DFT results

| crystal | system | functional | remark | binding energy (positive if bound) relative to interstitial F 5.1 Å into the Al0.25Ga0.75N, Fermi level at mid-gap of Al0.25Ga0.75N [eV] | binding energy (positive if bound) relative to interstitial F 5.1 Å into the Al0.25Ga0.75N, Fermi level at the CBM of Al0.25Ga0.75N [eV] |
|---|---|---|---|---|---|
| an N vacancy with added F near the interface of Al2O3 on Al0.25Ga0.75N(0001) | 1.5 Å into the Al0.25Ga0.75N from interface 1, the Ga face, (0001), of Al0.25Ga0.75N against Al2O3 | HSE | one site in one model; the defect moves or rebonds away from this site; not checked against measurements | 3.65 | 2.38 |